r2SCAN run on BaSrMgZnSi2 in Pmm2, 1 + 1 superlattice (remark: doubtful) finished: real refractive index (589 nm) = 4.656
r2SCAN run on Hf2Ga in I4/mcm, tetragonal finished: real refractive index (589 nm) = 2.790, imaginary part of the refractive index at 193 nm = 2.209
PBEsol run on TaOF2 in P4/mmm, tetragonal finished: real refractive index (589 nm) = 0.126, real refractive index (193 nm) = 1.320, imaginary part of the refractive index at 193 nm = 0.476
r2SCAN run on CdHgSn2Se2 in Pccm, orthorhombic, 1 + 1 superlattice (remark: doubtful) finished: real refractive index (589 nm) = 3.725
r2SCAN run on Ag5Pd5Sn2 in Pmmm, orthorhombic, 1 + 1 superlattice (remark: doubtful) finished: real refractive index (589 nm) = 1.878
PBEsol run on MoMnCoGa in F-43m (remark: doubtful) finished: real refractive index (589 nm) = 5.718, imaginary part of the refractive index at 589 nm = 3.886
r2SCAN run on NbVCr4 in F-43m, cubic, 1 + 1 superlattice (remark: doubtful: two programs disagree under PBEsol) finished: real refractive index (589 nm) = 4.951, imaginary part of the refractive index at 589 nm = 4.935
PBEsol run on Ta2Pd in P4/nmm (remark: doubtful: two programs disagree under PBEsol) finished: real refractive index (589 nm) = 3.750, imaginary part of the refractive index at 193 nm = 2.777